Calculated properties

| Compound | Space group | Case | Functional | Remark | Result |
|---|---|---|---|---|---|
| surface decomposition of SiCl3* to SiCl2* + Cl* on the Si termination of Mo3Si(110) | - | - | optB88-vdW//rev-vdW-DF2 | the same calculation in rev-vdW-DF2 missed its lab check | activation barrier from the adsorbed reactant 0.35 eV |
| zincite (zinc oxide) | - | V_Zn, M_tot = 1 μ_B at q = -1, M_tot = 0 μ_B at q = -2 | HSE06 hybrid DFT | - | mass-weighted displacement ΔQ between the charge states (-1/-2) 2.41 amu^½ Å; largest displacement of an atom between the charge states (-1/-2) 0.15 Å |
| the gas-phase dissociative ionization e⁻ + MoCl4(NMe2) → MoCl3(NMe2)⁺ + Cl + 2 e⁻ | - | - | r2SCAN-D4//ωB97X-D3(BJ) | not checked against measurements | thermochemical threshold energy at 0 K 9.83 eV |
| LuTl3 | Pm-3m | r2SCAN structure | r2SCAN+SOC | - | mean Fermi velocity 8.67 ×10⁵ m/s |
| the reaction Ir(EtCp)(chd)* → Ir(cyclo[C(CHCH3)CHCHCHCH])(chd)* + H* on Ir(111) precovered with 1.2 (EtCp) per nm² | - | 1.61 nm² cell, chd: 1,3-cyclohexadiene | harmonic transition-state theory on rev-vdW-DF2 | this method missed its lab check on clean surfaces' barriers; may be too fast, as any rise to the separated fragments isn't counted | log10 of the forward rate constant in s⁻¹ (200 °C) 5.8; log10 of the forward rate constant in s⁻¹ (300 °C) 7.1; log10 of the forward rate constant in s⁻¹ (400 °C) 8.0 |
| CH3C(O)OOH + SnH3(SiH3) → CH3COOH + SnH3(OSiH3) (in water) | - | in pure water, 1 M undissociated molecules, continuum solvation only | PBE0-D3(BJ)/SMD//B3LYP-D4 | checked against only a few measurements | Gibbs energy of reaction at 25 °C -399.9 kJ/mol |
| baddeleyite (zirconium dioxide) | - | Pd_Zr, lowest formation energy configuration for each q | HSE06 hybrid DFT | not checked against measurements | lowest principal value of the elastic dipole (positive if it expands the crystal) (charge 0) -11.6 eV; middle principal value of the elastic dipole (positive if it expands the crystal) (charge 0) -2.6 eV; highest principal value of the elastic dipole (positive if it expands the crystal) (charge 0) 3.2 eV |
| nitrogen substituting for oxygen in amorphous indium gallium zinc oxide (In:Ga:Zn = 1:2:1) | - | O site, originally CN = 3 with r(O–Ga) = 1.88, 1.93, 1.98 Å, E_C − E_F = 0, w.r.t. ½N2 and ½O2 | HISS | a learned potential made the glass; not checked against measurements, and a related check on crystals missed; a single hole may be bound too weakly; one site in one model | formation energy (charge 0) 4.77 eV |
| splitting of chemisorbed Mo(CH3) into a molybdenum adatom and adsorbed CH3 on Mo(321) | - | - | RPBE//rev-vdW-DF2 | this method puts whole depositions too far uphill | reaction energy (each species adsorbed separately) -0.23 eV |
| BH3 adsorbed on a bare NiSi(010) slab, Pnma convention with the shortest lattice constant along b | - | molecular adsorption, coverage 0.89 nm⁻² | RPBE | the thin slab distorts; the surface is metastable, as it has a lower form | shortest bond from adsorbate B to surface Ni 2.16 Å |
| surface reaction Rh(CH2CHCH2)(CO)2(ads) + H(ads) → Rh(CO)2(ads) + CH3CHCH2(ads) on Rh(211) | - | - | harmonic transition-state theory on r2SCAN+rVV10//rev-vdW-DF2 | the same calculation in rev-vdW-DF2 missed its lab check on barriers; the saddle is only one stage's, and another may be higher; DFT didn't follow the whole path; the slab's lower magnetic state isn't used | log10 of the forward rate constant in s⁻¹ (200 °C, per site at unit coverages) 1.7; log10 of the forward rate constant in s⁻¹ (300 °C, per site at unit coverages) 3.7; log10 of the forward rate constant in s⁻¹ (400 °C, per site at unit coverages) 5.1; log10 of the backward rate constant in s⁻¹ (300 °C, per site at unit coverages) 5.5 |
| TiN(111) fully covered by F atoms sitting where the next N layer would be | - | reaction Ru(tmm)(CO)3 → Ru(tmm)(CO)2* + CO (Ru(tmm)(CO)3 = tricarbonyl(trimethylenemethane)ruthenium), supercell area 0.93 nm², p_gas = 10 Pa | transition-state theory on optB88-vdW//r2SCAN+rVV10 | r2SCAN+rVV10 missed its lab check on sticking probabilities; a higher saddle may lie on the way | Arrhenius activation energy of the reaction from the adsorbed state (250 °C) 1.75 eV; log10 of the rate constant of the reaction from the adsorbed state in s⁻¹ (250 °C) -2.7; log10 of the reaction probability per collision (250 °C) -15.9 |
| splitting of surface-bound CH3C into surface-bound CH2C and one hydrogen adatom on the (001) face of beta-Mo2N terminated by molybdenum and nitrogen | - | - | r2SCAN+rVV10//rev-vdW-DF2 | the same calculation in rev-vdW-DF2 missed its lab check | activation barrier from the adsorbed reactant 0.38 eV |
| gaseous IrF4 | - | name: iridium tetrafluoride | r2SCAN-D4//ωB97X-D3(BJ) | not checked against measurements; a ground state's spin is unsure | adiabatic ionization energy 11.61 eV |
| H-terminated Si(001)-(2×1) under +3.0% in-plane strain | - | neutral In atom on Si's site, slab model with a 2.51 nm² lateral cell | rev-vdW-DF2//r2SCAN+rVV10 | r2SCAN+rVV10 missed its lab check | segregation energy from the ninth atomic layer to the sixth atomic layer (negative if favourable) -0.02 eV; segregation energy from the ninth atomic layer to the top atomic layer, with that site's H gone to the gas as ½ H2 (negative if favourable) -0.55 eV |
| a free-standing (-101) film of 8 cation layers cut from monoclinic (P21/c) HfO2 | - | with 4 H2O taken up on each face per 35 Å² cell | r2SCAN+rVV10 | not checked against measurements | mean Bader charge of H2O bound to no cations (at the surface) 0.00 e; mean bond length of H2O bound to 1 cation (at the surface) 2.30 Å; mean Bader charge of H2O bound to 1 cation (at the surface) 0.02 e |
| ligand-exchange pathway from TaBr5 + AlI3 to TaBr4I + AlBrI2 in the gas phase | - | - | ωB97X-D3(BJ) | - | reaction entropy at 298 K and 1 bar 18.0 J/(mol K); zero-point contribution to the reaction enthalpy 0.0 kJ/mol |
| gaseous SeOBr2⁺ | - | doublet, cation of: dibromooxoselenium | ωB97X-D3(BJ) | - | harmonic wavenumber (mode 1 of 6 in ascending order) 104 cm-1; harmonic wavenumber (mode 2 of 6 in ascending order) 130 cm-1; harmonic wavenumber (mode 3 of 6 in ascending order) 209 cm-1; harmonic wavenumber (mode 4 of 6 in ascending order) 312 cm-1; harmonic wavenumber (mode 5 of 6 in ascending order) 337 cm-1; harmonic wavenumber (mode 6 of 6 in ascending order) 718 cm-1 |
| Ge in place of one Rh atom 0.2 Å below the Al/Rh-terminated RhAl(110) surface | - | - | BEEF-vdW on rescaled rev-vdW-DF2 geometries | the same calculation in rev-vdW-DF2 missed its lab check on pure metals | substitution energy (Ge taken from solid Ge, Rh returned to solid Rh) 1.55 eV; segregation energy (from the like site 4.3 Å deep, negative if this site is favored) -2.14 eV |
| WF6 adsorbed on bare Cu2O(111) | - | coverage 0.81 per nm², intact | HSE06-D3//r2SCAN+rVV10 | not checked against measurements | adsorption energy (negative if bound) -1.38 eV |
| process e⁻ + B(GeH3)Cl2 → BCl2⁻ + GeH3 (DEA, gas phase) | - | - | B2GP-PLYP-D3(BJ)//ωB97X-D3(BJ) | not checked against measurements | thermochemical threshold energy at 0 K 2.24 eV |
| Si(110):H (1 H per top Si) | - | etch step (*Si)(*SiH)2SiBr + HF(g) → (*Si)(*SiH)SiBrF + *SiH2 (HF breaking the Si-Si chain bond), simulation box with 1.25 nm² in-plane area | HSE06-D3(BJ)//r2SCAN+rVV10 | its k-points omit Γ, so the gap may be too wide | computed gap of the thin slab with its surface states (before the step) 2.51 eV; highest occupied level of the slab (before the step, relative to vacuum) -5.71 eV; lowest unoccupied level of the slab (before the step, relative to vacuum) -3.20 eV; computed gap of the thin slab with its surface states (at the transition state) 2.46 eV; computed gap of the thin slab with its surface states (with the products adsorbed) 2.47 eV |
| reaction of the F⁻ anion with Si(GeH3)F2–GeH3 (model compound for SiGe) that cleaves the Si–Ge linkage in water | - | associative attack at 1 molar etchant, with 3 more water molecules included explicitly | LC-ωPBE-D3(BJ)/SMD//B3LYP-D4 | this method missed its lab check; no saddle was found, so a constrained structure stands in for it; in ωB97M-V/SMD it lies below a neighboring minimum, so is no barrier from that side | Gibbs energy of the third transition state relative to the separated reactants (Si-O forms, 25 °C) 54.4 kJ/mol |
| gas-phase proton-transfer reaction NbBr5 + N2H4 → Nb(NH2NH)Br4 + HBr | - | - | PW6B95-D3(BJ)//ωB97X-D3(BJ) | the same calculation in ωB97M-V missed its lab check on transition metals' reaction enthalpies | reaction enthalpy at 298 K -37.2 kJ/mol |